First-principles data

Formula & Space group & System & Functional & Remark & Result \\
\hline
In₄Al₃Sb₇ & #160 & - & HSE06 & - & theoretical E_gap 0.9 eV \\
Hg2Zn4S3Se3 & P3m1 & +2% uniaxial strain along [0001] & Stillinger-Weber (force field) & - & wavenumber of the lowest-lying optical phonon at the Brillouin zone centre (negative if imaginary) 29.38 1/cm \\
Sr2HfS4 & Pbam & - & PET-OMAD-S (machine-learned potential) & - & wavenumber of the lowest-lying optical phonon at the Brillouin zone centre (negative if imaginary) 24.93 1/cm \\
LaFBrI & #160 & - & vdW-DF-C09 & - & bulk elastic modulus 32 GPa \\
Sn₂GeSe₃ & #156 & -0.8% biaxial strain parallel to (112̄0) & SOGGA11 & - & atomic volume 24 Å^3/atom \\
RuCoAl & Cmcm & -1.6% biaxial strain in the (001) plane & r²SCAN+rVV10 & - & atomic volume 13 Å^3/atom \\
BaPd₂Sn₂ & #12 & - & PBEsol & without LO-TO splitting & highest Γ-point phonon frequency 185 1/cm \\
ordered Sn₀.₁₂₅Si₀.₈₇₅ & #38 & +1.5% [001] uniaxial strain & r²SCAN & - & atomic volume 22 Å^3/atom \\